DFT results

NaTl-type NaIn by MS2 (remark: doubtful: it includes the strain energy of another functional's geometry) -> E_f -0.2 eV/atom
In₆PAs₄Sb in P3m1, #156 by PBE -> E_f -0.2 eV/atom
In₂BiSbTe₄ in C2/m, #12 by r²SCAN (remark: doubtful: it includes the strain energy of another functional's geometry) -> E_f -0.2 eV/atom
CsRbAgBiCl₆ in F4̄3m, #216 by LDA (remark: doubtful: it includes the strain energy of another functional's geometry) -> E_f -1.5 eV/atom